DFT results

optB88-vdW//rev-vdW-DF2 predicts that adsorbed CC(O)CHC(CF2)O → adsorbed CCCHC(CF2)O + adsorbed O on θ-CuAl2(101) with Al/Cu termination (remark: the same calculation in rev-vdW-DF2 missed its lab check) has an activation barrier from the adsorbed reactant of 0.71 eV. rev-vdW-DF2 gives the N2 adsorbate on Mo(110) precovered with acetylacetonate (acac) at an areal density of 2.3 nm⁻² (1.75 nm² cell, acac: acetylacetonate) (remark: the layer rearranges into a higher form than its reference, and a lower one may exist; the layer has a lower arrangement that the search missed) a net Bader charge on the adsorbate of -1.43 e, a work function change on adsorption of -0.02 eV and a highest harmonic wavenumber of the adsorbate of 1089 cm-1. PBEsol on HSE06 geometries predicts that Mg_C-N_C in cubic diamond (C) (charge 0, spin 1/2, about Cs symmetry, nucleus: C with 4 C at 1.52 to 1.55 Å, 2.29 Å from the atom with the most spin) (remark: not a gapped ground state in this method) has an isotropic ¹³C hyperfine coupling a of 22.0 MHz, an axial ¹³C hyperfine coupling b (A∥ = a + 2b) of 4.00 MHz and a net spin on the atom (in its Voronoi cell) of 0.031 electrons. PBEsol ΔSCF on r²SCAN+rVV10 geometries predicts that a C atom (in C5H12AlO; bonded to H, O and 2 C) of reacted AlMe2(OiPr) (split into C5H12AlO (on Ta) and H (on Ta)) on clean Ta(110) (adsorbate coverage of 0.81 per nm²) (remark: its lab check passed, but had no case like this; other products may be lower) has a core-level C 1s binding energy (from the Fermi level, calibrated to one measured line) of 286.69 eV.